Calculated properties

thermal ALD of Ru on Ru(0001) from RuH2(PF3)4, then CH3CH2OH, doses: 10 Pa for 2 s then 100 Pa for 10 s, with 5 s purges
functional: a mean-field microkinetic model on r2SCAN+rVV10//rev-vdW-DF2 (worse than guessing on published processes)
remark: this model missed its lab check; no growth of Ru, with solid C favoured; that may be false, as this functional puts deposition too far uphill; the precursor alone deposits more if its residues can form a compound
net growth per cycle (GPC) of Ru at 300 °C: 0.00 atoms/nm²
net growth per cycle (GPC) of Ru at 400 °C: 0.00 atoms/nm²

thermal ALD of RuSi on Ru/Si-terminated CsCl-type RuSi(110) from Ru(acac)3, then SiH3CH3, doses: 10 Pa for 2 s then 100 Pa for 10 s, with 5 s purges, acac: acetylacetonate
functional: a mean-field microkinetic model on RPBE//rev-vdW-DF2 (worse than guessing on published processes)
remark: this model missed its lab check; the model has no sink for the precursor's carbon, so any that stays limits growth; saturation is unsure, as dense layers rebuild the surface; no growth of RuSi, with solid C favoured; that may be false, as this functional puts deposition too far uphill; not yet steady
net growth per cycle (GPC) of Ru at 200 °C: 0.00 atoms/nm²
net growth per cycle (GPC) of Si at 200 °C: 0.00 atoms/nm²